Calculated properties

PBEsol run on AlBiO3 in C2/m, +2% biaxial strain in the (001) plane finished: volume = 12 Å³/atom